Computed values

LaCuPS (P4/nmm) by DFT (r2SCAN) (remark: doubtful: it includes the strain energy of another functional's geometry) -> formation energy -1.17 eV/atom
orthorhombic Fe2PtPdNi4 (#47) by DFT (PBEsol) -> density of states within about 0.2 eV of the Fermi level 0.809 states/eV per atom, spin polarisation near the Fermi level -58.37 %, largest spin moment on one atom 2.957 μB